First-principles data

## clean GaAs(111)A-2×2, reaction Ga(CH3)3(g) → Ga(CH3)2* + CH3* (dissociative adsorption; Ga(CH3)2 goes to the As atom and CH3 to the Ga atom) at two bonded surface atoms (bare Ga and bare As), 1.66 nm² cell
r2SCAN+rVV10 results
q_Bader of the reacting As atom at the TS: -0.78 e
q_Bader of the reacting C atom at the TS: -0.50 e